Mn3Pt5 (space group Cmmm, #65), u: 8.0, j: 1.3, double counting: fixed, bands: r2scan, kelvin: 600, wavelength: 5000
functional: r2SCAN+DMFT at 600 K with U = 8 eV, J = 1.3 eV and a fixed double counting
band gap in the paramagnetic state (DMFT optics): 0.0 eV
5000 nm optical reflectivity within DMFT: 90 %
α_DMFT(λ = 5000 nm): 41.4 per μm
DMFT optical spectral weight below 0.5 eV relative to band theory: 59 %
solar absorptance αs of the smooth metallic surface (DMFT): 35 %
visible light transmittance of a 10 nm metal film (DMFT): 16 %

(101)-oriented ordered Hg0.75Zn0.25Te surface (space group I-42m, #121)
functional: DFT (r2SCAN)
E_surf: 0.24 J/m²

BaAg2SnS4 (space group I222, #23)
functional: r2SCANh
formation energy from the elements: -0.96 eV/atom

ZrIrGe (space group Pnma)
functional: DFT (r2SCAN)
formation energy from the elements: -0.97 eV/atom

tribarium silicate (space group I4/mcm, #140)
functional: r2SCAN+rVV10
net magnetization: 0.00 μ_B/atom

magnesium orthogermanate (space group Pnma, #62)
functional: r2SCAN+rVV10
formation energy from the elements: -2.60 eV/atom

(10-12)-oriented 8H-barium manganite surface
functional: r2SCAN+U
remark: may be polar
E_surf: 1.14 J/m²

sudburyite (palladium antimonide), (11-20) slab
functional: DFT (r2SCAN)
E_surf: 0.78 J/m²